Computed values

r2SCAN+rVV10 run on AgGaSi₂P₄(210) (Pc, #7) finished: E_surf = 0.94 J/m^2
DFT-r2SCAN run on pyrite-type RuS2 (Pa-3), (110) surface finished: E_surf = 1.65 J/m^2
DFT-r2SCAN run on ZrSn₂O₆(100) (P4₂/mnm, #136) finished: E_surf = 1.40 J/m^2
DFT-PBEsol run on Y4NiRh2Pd (R-3m), (0001) surface, no spin finished: E_surf = 1.34 J/m^2
DFT-r2SCAN run on indium nitride(100) (Pbam, #55) finished: E_surf = 1.25 J/m^2
r2SCAN+rVV10 run on Ba3Sn2O5S2 (I213), (310) surface (remark: perhaps lowered by a distortion) finished: E_surf = 0.68 J/m^2
r2SCAN+rVV10 run on SiNOF₅(111̄) (P1, #1) (remark: may be polar) finished: E_surf = 0.23 J/m^2
r2SCAN+U run on Ba₂PtTiO₆(100) (Fm3̄m, #225) (remark: may be polar) finished: E_surf = 1.29 J/m^2
DFT-PBEsol run on TiMo₂Ge(211) (Fm3̄m, #225) finished: E_surf = 1.64 J/m^2
DFT-r2SCAN run on Ni₂GaO₄(001) (Pmma, #51) finished: E_surf = 1.50 J/m^2
DFT-r2SCAN run on Mg₂AsI₆Br(001) (P1̄, #2) finished: E_surf = 0.02 J/m^2
DFT-r2SCAN run on Hf₂TiNb₃O₉N₃(101) (P2₁, #4) finished: E_surf = 1.31 J/m^2
r2SCAN+rVV10 run on Hg2Cd2ZnTe5 (I-4m2), (001) surface finished: E_surf = 0.23 J/m^2
DFT-r2SCAN run on LiBaGaP2 (I-4m2), (001) surface (remark: may be polar) finished: E_surf = 1.56 J/m^2
DFT-r2SCAN run on ErNbRu2 (Fm-3m), (110) surface finished: E_surf = 2.02 J/m^2
DFT-r2SCAN run on NaPtRhO₄(011) (Imma, #74) finished: E_surf = 1.50 J/m^2